First-principles data

DFT (PBEsol) predicts that tetragonal HfNbMn₂ (space group P4/mmm) has an a of 3.066 angstrom, a c-axis lattice parameter of 6.164 angstrom, a mass per unit volume of 10.92 g cm⁻³, an average distance from each atom to its closest neighbor of 2.640 angstrom and a min. internuclear distance of 2.620 angstrom.